Simulation summary

amorphous InGaZnO4 with 6.9 OH per nm², band of the rock of SiH3 bonded to O (mixed with the skeletal bend at SiH3 bonded to O; 2 modes per cell) at the reacting site before the step O-SiH3* + H2O → O-SiH2(OH)* + H2 (earlier: SiH3(NiPr2) binds at O-H and loses NiPr2 as HNiPr2), 1.2 nm² cell / DFT-PBEsol (remark: not checked against measurements; one small patch, and a learned potential made the glass; rough, from few k-points) / total in-plane IR intensity per cell (both components added): 68 km/mol
ordered Hf0.5Zr0.5O2 (Pc, No. 7), La incorporated on the Hf sublattice paired with Ta incorporated on the Hf sublattice, polar orthorhombic phase, Hf and Zr in alternate (001) planes, charge +1, spin 1/2, about C1 symmetry, nucleus: O with 1 O at 2.08 Å, 2 Hf at 2.21 to 2.25 Å and 2 Zr at 2.22 to 2.33 Å, 2.08 Å from the atom with the most spin / PBEsol on HSE06 geometries (remark: a lower, rearranged state exists) / a_iso(¹⁷O): -46.4 MHz / ¹⁷O dipolar hyperfine coupling T (A∥ = a_iso + 2T): -56.7 MHz / ¹⁷O NQCC: -5.18 MHz / spin density integrated over the atom's Voronoi cell: 0.358 electrons
single He atom inserted into amorphous Ru50Ta50, mean over cells, no tunneling / RPBE + harmonic transition-state theory on rescaled r2SCAN geometries and vibrations (remark: not checked against measurements; a site's energy may be too low, if the glass itself settled; for H in metallic glasses such barriers are mostly above the measured ones; a learned potential made the glass; may be off by several orders of magnitude) / decimal logarithm of diffusivity D in m²·s⁻¹ at T = 25 °C: -29.8 / decimal logarithm of diffusivity D in m²·s⁻¹ at T = 100 °C: -25.0 / decimal logarithm of diffusivity D in m²·s⁻¹ at T = 400 °C: -16.6
Zr2Al2O7 glass, reaction Zr-O + NH3 → Zr-NH2 + H-O of one molecule with one Zr-O bond, at one 2.17 Å bond picked as typical, with the attacked Zr bonded to 8 O, and the leaving O to 1 Al and 2 Zr at angles of 97° and 112° to the bond / PBE0-D3(BJ) on r2SCAN+rVV10 geometries (remark: a learned potential made the glass) / calculated electronic gap of the cell at k = 0 before the gas molecule enters: 6.10 eV / calculated Γ–Γ gap of the periodic cell at the reactant-complex geometry: 5.84 eV
amorphous oxide of Ga and Zn in the atomic ratio 1:5, Zn atom (bonded to 4 O; 3.90 Å from the defect) at interstitial H (charge -1; as H on metal; nearest metals Zn at 1.6 Å, Ga at 2.6 Å, Zn at 2.7 Å, Zn at 3.0 Å and Ga at 3.0 Å) / DFT-r2SCAN (remark: such values missed their lab check; a learned potential made the glass; usually not the lowest form at this charge; includes a lasting rearrangement of the glass) / ⁶⁷Zn NMR quadrupolar coupling parameter C_Q: 13.9 MHz / asymmetry ηQ of the quadrupole coupling tensor: 0.68
reaction Rh(acac)(cod)* + O* → Rh(cyclo[CH2CH2CHCHCH2CHCHCH])(acac)* + OH* on Rh(111) precovered with 5.1 O per nm², 1.57 nm² cell, acac: acetylacetonate, cod: 1,5-cyclooctadiene / RPBE//rev-vdW-DF2 (remark: the clean surface's cell may differ in width; it binds differently on the clean surface) / change in transition-state energy from the clean surface, with both energies relative to the gas: 0.76 eV
tetragonal SrTiO3, Tc incorporated on the Ti sublattice, net spin 1 μB at charge +2 and 2 μB at charge +1 / DD-r2SCAN + one-dimensional multiphonon theory with HSE06 coupling (remark: depends on the cell's size; may include a distortion of the host itself; from an extrapolated curve; depends on where the coupling is taken; such values missed their lab check badly, and real capture can be far faster) / direct multiphonon-emission cross section for valence-band hole capture at room temperature, q = +1: 9.2e-18 cm²
zinc-blende InP (F-43m), Tc on In's site, charge 0, atom: P with 1 Tc at 2.30 Å and 3 In at 2.60 Å, 2.3 Å from the defect / DFT-r2SCAN / P Bader charge q (ground state): -0.68 e / shift in the QTAIM atomic charge of P from its value in the defect-free crystal: 0.14 e
amorphous oxide of Ga and Zn in the atomic ratio 2:1, Ga atom (bonded to 4 O; 3.42 Å from the defect) at an O vacancy holding one H (charge +1; as H on metal; the missing O was bonded to 2 Ga and 1 Zn; nearest metals Ga at 2.1 Å, Zn at 2.4 Å, Ga at 2.5 Å, Ga at 2.6 Å and Zn at 3.2 Å) / DFT-r2SCAN (remark: such values missed their lab check; a learned potential made the glass) / ⁷¹Ga QCC (C_Q): 21.0 MHz / asymmetry ηQ of the quadrupole coupling tensor: 0.51
amorphous In-Ga-Zn oxide (In:Ga:Zn = 1:4:1), O atom (bonded to 2 In, 1 Ga and 1 Zn; 2.68 Å from the defect) at an O vacancy (charge 0; the missing O was bonded to 1 In and 2 Ga; nearest metals In at 1.2 Å, Ga at 1.6 Å, Ga at 3.2 Å, Ga at 3.3 Å and Ga at 3.4 Å) / LAK on r2SCAN geometries (remark: such values missed their lab check; a learned potential made the glass; includes a lasting rearrangement of the glass) / C_Q(¹⁷O): -2.71 MHz
bare Cu(111) slab, one impact of a neutral 5 eV F atom, incident along the normal, on a line that passes 0.71 Å from Cu at the top and 1.90 Å from Cu at the top, slab at 0 K / r2SCAN molecular dynamics (remark: the total energy wasn't well conserved; one trajectory, not a mean) / kinetic energy of the remaining atoms at the end of the simulation (703 fs): 1.61 eV / final potential energy gain after 703 fs: -1.50 eV / energy extracted by the damping forces emulating the rest of the solid over the whole 703 fs run: 4.84 eV
chlorinated rutile TiO2(110), with 2.6 terminal Cl and 2.6 bridging Cl per nm², O atom (bonded to H and C, and to Ti of the surface; donating an H bond to Cl) of intact adsorbed EtOH, coverage 0.87 per nm² / PBEsol ΔSCF on r2SCAN+rVV10 geometries (remark: its lab check passed, but had no case like this) / O 1s BE (vs. E_vac of the adsorbate-free surface, one-point calibration to experiment): 539.04 eV / XPS chemical shift of O 1s from the substrate component: 2.51 eV